formula & method & result \\
\hline
substitutional B on Ge site 2 of plane 3, with 4 Ge nearest neighbors, in sample 1 of an amorphous Ti$_{0.50}$Ge$_{0.50}$ contact to Ge & r2SCAN (our DFT code, on VASP's structure) & segregation energy from the bulk 0.05 eV; shift of the electron barrier 0.406 eV \\
P-doped W Σ3(111) grain boundary (tight substitutional site, 2-fold cell) & r2SCAN & segregation energy per defect -2.37 eV; excess volume 0.543 Å \\
gallium impurity occupying silicon site 3 in plane 5, surrounded by 4 Si, at an amorphous Ti$_{0.50}$Si$_{0.50}$ contact on silicon (wide sample 3) & r2SCAN (VASP, relaxed) & segregation energy from the bulk -0.72 eV; shift of the electron barrier 0.378 eV; volume added by the dopant 2.09 Å³ \\
B hopping along Si⁰-Si³⁺-S(for O) at a Si(110)/SiO2 interface, model F (entry 1: Si-Si 2.39 Å, Si-O-Si 120°) at -3.0% strain with charge +1 & HSE06 (VASP, on a learned potential's structure, mesh: 2) & energy change in the hop -0.320 eV \\
oxygen on a monolayer of Pt on Ir(111), after 1000 L of O2 at 400 K & r2SCAN (VASP) & adsorption energy of the last O atoms -0.73 eV; mean O adsorption energy -0.66 eV \\
substitutional As on Si site 8 (7 Ti and 1 Si neighbors) in the film of the amorphous Ti$_{0.50}$Si$_{0.50}$/Si contact (sample 1) & a tunnelling model on HSE06 + spin-orbit coupling & log10 of the contact resistivity in Ω cm² -9.26 \\
O migration along the O–Si⁴⁺–O path at the Si(001)/SiO$_2$ interface under +2.0% strain (model B, around site 12, Si–O–Si angles 138° and 133°) & HSE06 (VASP, on relaxed structures, arrangements: 3) & energy change in the hop -0.470 eV \\
atomic oxygen on a -2% strained Au(111) surface & the mean of r2SCAN and BEEF-vdW & O adsorption energy at 1/4 ML 0.10 eV; change in work function at 1/4 ML 0.82 eV; energy of swapping the top two layers under oxygen 0.00 eV/atom \\
chemisorbed oxygen on Mo(110) dosed at 400 K with 116 L of O$_2$ & r2SCAN (VASP) & adsorption energy of the last O atoms -3.38 eV; mean O adsorption energy -4.06 eV \\
substitutional Se on Si site 1 of plane 1, with 4 Si nearest neighbors, in sample 20 of an amorphous Ti$_{0.50}$Si$_{0.50}$ contact to Si & a tunnelling model on HSE06 + spin-orbit coupling & log10 of the contact resistivity in Ω cm² -9.34 \\
atomic oxygen on a +0.5% strained Os(0001) surface & BEEF-vdW (Quantum ESPRESSO, free layers: 2, layers: 4) & O adsorption energy from 1/2 to 1 ML -1.40 eV \\
adsorbed oxygen on a single-layer Ru skin on Rh(111) (slab strained by +1%) & the mean of r2SCAN and BEEF-vdW & O adsorption energy at 1/4 ML -2.94 eV; energy of swapping the top two layers under oxygen 0.11 eV/atom \\
insertion reaction of AlF with the H$_3$C–SiH$_3$ σ bond & CCSD(T) at the basis limit & insertion barrier 189.40 kJ/mol; reaction energy -58.38 kJ/mol; singlet-triplet gap of the attacker 321.59 kJ/mol \\
Ga_Ge on the film side of the a-Ti$_{0.33}$(Si,Ge)0.67/Si$_{0.5}$Ge$_{0.5}$ interface (site 3, coordinated by 4 Ti and 2 Si, sample 3) & r2SCAN & volume added by the dopant 0.450 Å³; energy left once the dopant is taken out 0.00088 eV; volume change left once the dopant is taken out, in size 0.052 Å³ \\
H$_2$(H$_3$C)Si–OSiH$_3$ species & CCSD(T) at the basis limit & reaction energy with an F atom -0.918 eV \\
elementary sulfur diffusion step from O past Si(IV) to S occupying the O position in noncrystalline SiO$_2$ (structural model A, site 79, Si-O-Si bridges of 137° and 138°) & HSE06 & formation energy relative to the atom in crystalline Si 0.79 eV; energy change in the hop -1.61 eV; migration barrier 1.11 eV \\